| formula | symmetry | method | remark | energy of mixing ΔE_mix (reference states: GeSi₃ and CSi₃, both in space group P-4m2) [meV atom⁻¹] |
|---|---|---|---|---|
| tetragonal GeC₃Si₁₂ | I-4m2, tetragonal | GGA-PBE | doubtful: it includes the strain energy of another functional's geometry | 70.95 |